First-principles data

β-ZrF4(-111), ligand transfer F* + Ga(CH3)3 → CH3* + GaF(CH3)2, which hands CH3 to a top Zr atom (originally bonded to 6 F), 1.80 nm² cell
functional: ωB97M-V//r2SCAN+rVV10
remark: not checked against measurements
lowest bound-state energy found, referenced to the separated reactants: -0.85 eV
reaction energy from the most stable bound state found to the separated products: 1.97 eV

amorphous-phase HfF$_4$, ligand transfer F* + BBr3 → Br* + BFBr2, which hands Br to a top Hf atom (originally bonded to 6 F), surface area of 1.39 nm² per cell
functional: ωB97M-V//r2SCAN+rVV10
remark: not checked against measurements; one site of one small amorphous model
lowest bound-state energy found, referenced to the separated reactants: -1.02 eV
reaction energy from the most stable bound state found to the separated products: 0.53 eV

fluorinated wurtzite ZnO(10$\bar{1}$0) with 11.9 F/nm², ligand transfer F* + HCl → Cl* + HF, which hands Cl to a top Zn atom (originally bonded to 4 F and 1 O), surface area of 1.34 nm² per cell
functional: rev-vdW-DF2//r2SCAN+rVV10
remark: not checked against measurements; the surface is metastable, as it has a lower form
lowest bound-state energy found, referenced to the separated reactants: -0.91 eV
reaction energy from the most stable bound state found to the separated products: 0.39 eV

GaF3(01-12) with one added GaF3 unit, ligand transfer F* + SiCl2(CH3)2 → Cl* + SiFCl(CH3)2, which hands Cl to the added Ga atom (originally bonded to 6 F), 2.01 nm² cell
functional: RPBE//r2SCAN+rVV10
remark: not checked against measurements
lowest bound-state energy found, referenced to the separated reactants: -0.90 eV

LaF$_3$ surface with (0001) orientation, ligand transfer F* + BCl3 → Cl* + BFCl2, which hands Cl to a top La atom (originally bonded to 9 F), surface area of 1.33 nm² per cell
functional: rev-vdW-DF2//r2SCAN+rVV10
remark: not checked against measurements
lowest bound-state energy found, referenced to the separated reactants: -1.75 eV
reaction energy from the most stable bound state found to the separated products: 1.10 eV

InF3(01-12), ligand transfer F* + SiCl4 → Cl* + SiFCl3, which hands Cl to a top In atom (originally bonded to 6 F), 1.17 nm² cell
functional: rev-vdW-DF2//r2SCAN+rVV10
remark: not checked against measurements
lowest bound-state energy found, referenced to the separated reactants: -1.13 eV
reaction energy from the most stable bound state found to the separated products: 0.30 eV